First-principles data

Formula; Symmetry; Case; Method; Remark; Result
CdSnGe2O7; C2; -; LDA; -; m_e* 0.24 m_0
Sr2BiTaO6; R-3; +1% biaxial strain in the (0001) plane; PBEsol; -; "a 6.053 Å; c-axis length 14.07 Å; density ρ 7.378 g/cm^3; average nearest-neighbor distance 2.135 Å; shortest Ta–neighbor distance in the first coordination shell 2.001 Å; longest center-to-vertex distance in the Ta coordination polyhedron 2.001 Å"
NaScAl4; Pm; -; PW91; -; density of states within about 0.2 eV of the Fermi energy 0.485 states/eV per atom
TaW2N3; P-6m2; -1% biaxial strain in the (0001) plane; LDA; -; mean atomic volume 10.0 Å3/atom
NbWMo2S8; Pmm2; -2% uniaxial strain along [010]; rev-vdW-DF2; -; computed VBM–CBM gap 0.00 eV
B5N2As3; Imm2; at 4 GPa; r²SCAN; -; computed VBM–CBM gap 0.18 eV
VHf2S3Se3; P3m1; -; PBEsol; doubtful; "density of states within about 0.2 eV of the Fermi energy 0.228 states/eV per atom; spin polarisation in the vicinity of the Fermi level 60.99 %"
GeSi7C8; R3m; -; GFN1-xTB (tight binding); -; harmonic average of the effective mass of holes over crystal directions 1.002 m_0
Ti2MnOs; Fm-3m; at 3 GPa; SevenNet-0 (machine-learned potential); -; frequency of the lowest Γ-point optical mode (negative values denote imaginary frequencies) 111.6 cm-1
MoReTe4; P-6m2; at 1 GPa; rev-vdW-DF2; -; "density of states within about 0.2 eV of the Fermi energy 0.616 states/eV per atom; spin polarisation in the vicinity of the Fermi level 15.13 %"
BaGaGeH; P3m1; -; PBE; doubtful: the gap is so narrow that the bands may be crossed or inverted; computed min. direct gap 0.056 eV
RuCuAl12; Amm2; at 2.5 GPa; PBE; -; density of states within about 0.4 eV of the Fermi energy 0.413 states/eV per atom
Ga6AlP2As5; R3m; +1% uniaxial strain along [0001]; r²SCAN; -; computed VBM–CBM gap 1.20 eV
NaAgZnO2; I4mm; at 7.5 GPa; PBEsol; -; mean atomic volume 12.9 Å3/atom
HfSnSe4; P-3m1; +0.8% biaxial strain in the (0001) plane; HSE06@PBE; -; computed min. direct gap 1.722 eV
LaMn9P4; I4/mcm; -; PBE; -; formation energy -0.46 eV/atom